Simulation summary

The etch step (*O)3SiF + HF(g) + NH3(g) → (*O)2SiF2 + *OH + NH3(g) (HF breaking the Si-O back bond, with NH3 as the proton's relay) on α-cristobalite SiO2(101) with a surface F concentration of 4.9 × 10¹⁴ atoms/cm² (1.63 nm² slab model) was studied in HSE06-D3(BJ)//r²SCAN+rVV10 with a ωB97M-V cluster correction (remark: r2SCAN+rVV10 missed its lab check on barriers; a higher saddle may lie on the way; the saddle covers only a later part of the step; the saddle covers only part of the step), where its reverse barrier from the adsorbed products equals 0.48 eV.
The etch step *NH2 + *NH → *N + NH3(g) (NH3 forming from NH2 and a neighbouring NH; once the site has reacted with 3 HCl) on clean ZrN(100) surface (A = 1.36 nm² per surface cell) was studied in r²SCAN+rVV10 (remark: not checked against measurements; a higher saddle may lie on the way; its electronic state is in doubt; the initial surface may have a lower form; the saddle covers only a later part of the step; the saddle covers only part of the step), where its reverse barrier from the adsorbed products equals 1.22 eV.
an O vacancy near the interface of HfO2/SiO2 on Si0.5Ge0.5(001) strained to Si (0.3 Å into the Si0.5Ge0.5 from interface 1, the upper (001) face of Si0.5Ge0.5 against SiO2, total charge 0, reaction: Si-Si + HF → Si-F + H-Si) was studied in RPBE (remark: one path at one site in one model; an end point may not be fully relaxed; more than one step, with one saddle converged; not checked against measurements), where its reverse energy barrier equals 1.66 eV.
Within HSE06-D3(BJ)//r²SCAN+rVV10 with a CCSD(T) cluster correction, the etch step (*Si)(*SiH)2Si(OH) + H2O(g) + NH3(g) → (*SiH)2Si(OH)2 + *SiH + NH3(g) (H2O breaking the Si-Si back bond, with NH3 as the proton's relay) on slab of Si(110) whose top-layer atoms are each capped with one H (1.25 nm² slab model) (remark: r2SCAN+rVV10 missed its lab check on barriers; a higher saddle may lie on the way; the saddle covers only a later part of the step; the saddle covers only part of the step) is found to have a reverse barrier from the adsorbed products of 1.60 eV.